We ran HSE06 on CaFeOS [P2_1] ((100) biaxial strain, ε = -2.4%) (remark: doubtful: a label or description may not fit the structure that was computed) and found that its lattice strain Δd/d0 of the (100) planes is 1.840 %.